Simulation summary

[HSE06] CaMgCu [P-62m], (10-10)-oriented surface, 6.5 Å film (remark: doubtful: it includes the strain energy of another functional's geometry): surface formation energy = 0.78 J/m2